According to r2SCAN+D3(BJ), a niobium dopant on a zirconium site (site 1 of 3) in HfZr3S7Se (P3m1, trigonal) (1/9 substitution) has a substitution energy of 2.44 eV.
According to DFT-HSE06, an atomically thin sheet of ordered W0.6Mo0.4S2 has a computed widest gap near the Fermi level of 2.272 eV and a computed gap between filled and empty levels of 2.272 eV.
According to DFT-HSE06, a (010) film of ScHf5C6 (about 10 Å thick ({110} on the underlying cubic axes), with Zr for the outermost Hf) has a density of states within about 0.2 eV of the Fermi level of 0.234 states/eV per atom.
According to optB86b-vdW, AgBi2Se3Cl (P2_1/m, monoclinic) has a computed widest gap near the Fermi level of 0.467 eV and a computed gap between filled and empty levels of 0.467 eV.
At the DFT-r2SCAN level, post-perovskite CaRuO3 shows a formation energy of -2.05 eV/atom.
At the DFT-r2SCAN level, ScNiAl4 (P2_1/m, monoclinic) shows a lattice constant a of 3.956 Å, a lattice constant b of 6.526 Å, a lattice constant c of 7.698 Å, a density of 3.658 g/cm³, a mean distance to the nearest neighbour of 2.496 Å and a β of the conventional cell of 104.9 °.
At the DFT-HSE06 level, the (001) face of RbI3 (Pnma, orthorhombic) (14.7 Å thick layer) shows a surface energy of 0.06 J/m2.
According to r2SCAN+SOC, YAgAl (P-62m, hexagonal) (remark: doubtful: it includes the strain energy of another functional's geometry) has a formation energy of -0.46 eV/atom.